{"formula": "Cu1 Hg1 In1 Te3", "sg": "C222_1, No. 20", "case": "Sb-on-Te substitution (Sb_Te)", "xc": "a hydrogen-like model (on r2SCAN+rVV10's band mass)", "remark": "a hydrogen-like estimate", "dopant acceptor level above the valence-band top [eV]": 0.02, "defect's deepest level, from the nearer band edge [eV]": 0.02}
{"formula": "Ba3 O5 Sn1", "sg": "P4/ncc, No. 130", "case": "K-on-Ba substitution (K_Ba)", "xc": "r2SCAN, against HSE06's band edges", "dopant acceptor level above the valence-band top [eV]": 0.85, "defect's deepest level, from the nearer band edge [eV]": 0.85}
{"formula": "rutile GeO2", "sg": "P42/mnm", "case": "Ga on Ge's site", "xc": "r2SCAN, against HSE06's band edges", "dopant acceptor level above the valence-band top [eV]": 0.66, "defect's deepest level, from the nearer band edge [eV]": 0.66}
{"formula": "Be2 Cu1 Ga1 Te4", "sg": "I-4, No. 82", "case": "Zn-on-Ga substitution (Zn_Ga)", "xc": "a hydrogen-like model (on r2SCAN's band mass)", "remark": "a hydrogen-like estimate", "dopant acceptor level above the valence-band top [eV]": 0.08, "defect's deepest level, from the nearer band edge [eV]": 0.08}